{"compound": "Rh(CO)2 on Si-terminated RhSi(011) (MnP prototype, axes b < a < c)", "method": "r2SCAN+rVV10//rev-vdW-DF2", "remark": "the same calculation in rev-vdW-DF2 missed its lab check", "formation energy referenced to solid Rh and gas-phase CH4, H2O and H2 [eV]": 2.63}
{"compound": "zinc blende InAs", "system": "vacancy on In's site, net charge -3 e", "method": "PBEsol (partly with r2SCAN force constants) + T-matrix", "remark": "not checked against measurements; the defect's scattering is probably a little low; a weak resonance can come from the cell's size; from a small supercell, whose images affect the defect strongly; the host's gap nearly or wholly closes in this functional; a lower structure may have been missed; this charge state may not be the stable one", "resonance frequency for phonon scattering [THz]": 2.2}